Simulation summary

crystal, space group, case, functional, mean distance to the nearest neighbour [Å], distance between the film's outermost nuclei [Å], shortest distance between two atoms [Å]
Cu2In2Sb(100), C2/m, 4.3 Å thick film, PBEsol, 2.656, 3.382, 2.471